Calculated properties

With GGA-PBEsol, we obtain for CsRbSr2Cl6 (Amm2) (remark: doubtful: it includes the strain energy of another functional's geometry) an enthalpy of formation of -2.32 eV atom⁻¹.

Calculations on MnFeAs (manganese iron arsenide) (P-62m) with PBE+rVV10L (remark: doubtful: it includes the strain energy of another functional's geometry) yield an enthalpy of formation of -0.22 eV atom⁻¹.

Calculations on YSc4N5 (yttrium scandium nitride) (Immm) with GGA-PBE (remark: doubtful: it includes the strain energy of another functional's geometry) yield an enthalpy of formation of -1.84 eV atom⁻¹.

Calculations on a sheet of SnGeBiSb3Se8 with MACE-MPA-0 (machine-learned potential) yield an enthalpy of formation of -0.29 eV atom⁻¹.

With r²SCAN, we obtain for Mo2WSn6 (C222) an enthalpy of formation of 0.34 eV atom⁻¹.

Calculations on TiNb3C2N2 (P-6m2) with GGA-PBE yield an enthalpy of formation of -0.94 eV atom⁻¹.

Calculations on zircon-type LuAsO4 with r²SCAN yield an enthalpy of formation of -2.59 eV atom⁻¹.

With GGA-PBE, we obtain for CaPbHf2O6 (calcium lead hafnium oxide) (I-42m) an enthalpy of formation of -2.97 eV atom⁻¹.